Computed values

Crystal, Case, Functional, Remark, Electrostatic potential difference (vacuum above minus vacuum below) [mV]
bilayer of GaSe-type Ga2SSe (S-Ga-Ga-Se from the bottom) on ZrS2 in AbC BccB stacking, "sites lettered from the bottom, anions in capitals, strained to a common lattice", HSE06-D3(BJ) on r2SCAN+rVV10 geometries, not checked against measurements, 211.3